With PBE0-D4//rev-vdW-DF2, we obtain for gaseous Al2(C4H11OSi)2(CH2SiMe3)4 in the saturated vapor over solid Al2(C4H11OSi)2(CH2SiMe3)4 (C4H11OSi has SMILES C[Si](C)(C)C[O-], CH2SiMe3 has SMILES C[Si](C)(C)[CH2-]) (molecular crystal, SG P-1, 2 f.u./primitive cell, hypothetical packing modeled on the Ga analog) (remark: the same calculation in rev-vdW-DF2 missed its lab check on differences between like compounds; melting and decomposition are ignored; this method overstates metal-organics' vapor pressures, on average over tenfold) a mol. frac. at temp. where VP is 1 Torr of 1. With rev-vdW-DF2, we obtain for gaseous LiC10H28NOSi2 in the saturated vapor over solid Li2(hmds)2(C4H10O)2 (C4H10O has SMILES CCOCC) (P-4n2 phase, molecular solid, 2 formula units in each primitive cell) (remark: this method missed its lab check on differences between like compounds; melting and decomposition are ignored; this method overstates metal-organics' vapor pressures, on average over tenfold; a very soft mode may overstate the entropy and pressure; this functional's sublimation energies depend on the pseudopotentials) a mol. frac. at temp. where VP is 1 Torr of 0.88. With r2SCAN-D4//rev-vdW-DF2, we obtain for gaseous BaC18H38N8 in the saturated vapor over solid Ba2(C9H19N4)4 (C9H19N4 has SMILES CC(=CC(C)=NN(C)C)[N-]N(C)C) (molecular solid, P-1, 1 f.u. per primitive cell) (remark: the same calculation in rev-vdW-DF2 missed its lab check on differences between like compounds; melting and decomposition are ignored; this method overstates metal-organics' vapor pressures, on average over tenfold; a very soft mode may overstate the entropy and pressure) a mol. frac. at temp. where VP is 1 Torr of 1. With PBE0-D4//rev-vdW-DF2, we obtain for gaseous VF5 in the saturated vapor over solid VF5 (chain structure, space group Pnma, 8 formula units per primitive cell) (remark: the same calculation in rev-vdW-DF2 missed its lab check on differences between like compounds; melting and decomposition are ignored) a mol. frac. at temp. where VP is 1 Torr of 1.